Simulation summary

## splitting of surface-bound BO into adsorbed boron and oxygen atoms on Ru(10-15)
harmonic transition-state theory on r2SCAN+rVV10//rev-vdW-DF2 results
remark: the same calculation in rev-vdW-DF2 missed its lab check on barriers; the barrier may be too low, as DFT didn't follow the whole path
log₁₀ of the forward rate constant kf (s⁻¹) at 200 °C: -5.0
log₁₀ of the forward rate constant kf (s⁻¹) at 300 °C: -1.9
log₁₀ of the forward rate constant kf (s⁻¹) at 400 °C: 0.2
lg(k_rev/s⁻¹) at 300 °C, site-normalised, unit coverages: 1.6